We ran TASK on HgKRbSb (P-6m2) and found that its density of states within about 0.2 eV of the Fermi energy is 0.463 states/eV per atom.
We ran LDA on Sc2InN (R-3m) (+2% uniaxial strain along [0001]) and found that its density of states within about 0.2 eV of the Fermi energy is 0.543 states/eV per atom and its mean carrier speed at the Fermi energy is 4.318 10⁵ m/s.
When Ba2IrPtIn4 (Amm2) (+1% uniaxial strain along [010]) is calculated with optPBE-vdW (remark: doubtful), the density of states within about 0.2 eV of the Fermi energy is 0.423 states/eV per atom.
When AgPPd5 (P4/mmm) is calculated with PBEsol, the density of states within about 0.2 eV of the Fermi energy is 0.478 states/eV per atom.